Formula, Symmetry, Case, Theory, Remark, Result
wurtzite BeO, P63mc, Ga on Be's site, G₀W₀@r²SCAN + r²SCAN relaxation energies, the host's gap may be too narrow; not converged with the cell's size; not checked against measurements, (+/−) defect level above the top of the valence band 8.00 eV
"BaZrO3 (perovskite, 8 f.u. cell, 2 Ca in place of Ba)", -, "one quasi-random cell, stress-free", PBEsol, not checked against measurements; the perovskite cell's tilts and polarity may come from its cation order, ΔE vs. 0.75 BaZrO3 (perovskite) + 0.25 CaZrO3 (perovskite) 139.8 meV per formula unit
"Ru(0001)-p(2×2)-O (θ = 1/4, hcp sites)", -, "Sn atom (in C6H18N3Sn; bonded to 3 N, and to 2 Ru of the surface) of reacted Sn(NMe2)4 (split into C6H18N3Sn (on Ru) and C2H6N (on Ru)), coverage 0.99 per nm²", r²SCAN ΔSCF on r²SCAN+rVV10 geometries, "its lab check passed, but had no case like this; its calibration, in a metal, may not carry over; other products may be lower", "binding energy of the Sn 3d5/2 photoemission line (zero at the Fermi level, calibrated using one measured line) 485.55 eV"
amorphous form of InGaZnO4, -, "96 O atoms, defect-free, quenched sample 6", r²SCAN, not checked against measurements; a learned potential made the glass, "mean O 1s core-level binding-energy shift in the initial-state approximation for the 4 sites coordinated by 2 Ga and 1 Zn, referenced to the mean of all O sites -0.11 eV; mean O 1s core-level binding-energy shift in the initial-state approximation for the 5 sites coordinated by 2 Ga and 2 Zn, referenced to the mean of all O sites 0.00 eV; mean O 1s core-level binding-energy shift in the initial-state approximation for the 3 sites coordinated by 1 Ga and 2 Zn, referenced to the mean of all O sites -0.29 eV; mean O 1s core-level binding-energy shift in the initial-state approximation for the 3 sites coordinated by 1 Ga and 3 Zn, referenced to the mean of all O sites 0.53 eV; mean O 1s core-level binding-energy shift in the initial-state approximation for the 6 sites coordinated by 2 In and 1 Ga, referenced to the mean of all O sites -0.30 eV; mean O 1s core-level binding-energy shift in the initial-state approximation for the 5 sites coordinated by 2 In and 2 Ga, referenced to the mean of all O sites -0.01 eV"
reaction Rh(Me-amd)* + O* → Rh* + CH3NC(CH3)(O)NCH3* on Rh(111), -, "Me-amd: N,N'-dimethylacetamidinate", RPBE//rev-vdW-DF2, this method puts whole depositions too far uphill, ΔE of reaction with adsorbates at infinite separation 1.17 eV
wurtzite GaN with Mg on 2.08% of the cation sites and O on 2.08% of the anion sites, -, "stress-free, one quasi-random Ga47MgN47O cell", r²SCAN+rVV10, -, "mean Born effective charge of Ga, ⊥ c 2.63 e; mean c-axis Born effective charge of Ga 2.76 e; mean Born effective charge of Mg, ⊥ c 1.92 e; mean c-axis Born effective charge of Mg 2.07 e; mean Born effective charge of N, ⊥ c -2.62 e; mean c-axis Born effective charge of N -2.75 e"
"cleavage of the Si–O bond in Si(CH3)2(OH)-OSiH3, a molecular model of low-k organosilicate glass, by the OH⁻ ion in water", -, "3 further explicit waters, etchant at 1 mol/L, associative path", ωB97M-V/SMD//B3LYP-D4, this method missed its lab check, ΔG‡ at 25 °C (maximum rise in G from the reactants or any prior minimum) 61.2 kJ mol⁻¹; base-10 logarithm of the per-bond Eyring rate in s⁻¹ at 25 °C and an etchant concentration of 1 mol L⁻¹ 2.1; dilute-limit log k at 25 °C (k = second-order Eyring rate constant per bond in M⁻¹ s⁻¹) 2.6
MoSi2, I4/mmm, "Mo-site Co at a (110) planar stacking fault (SF), with a shift of 1/4[1-11]", PBEsol on r²SCAN geometries, not checked against measurements; this method finds another magnetic state, segregation energy at the site closest to the fault plane (negative = bound) 0.191 eV; segregation energy at the lowest-energy site near the fault (negative = bound) 0.023 eV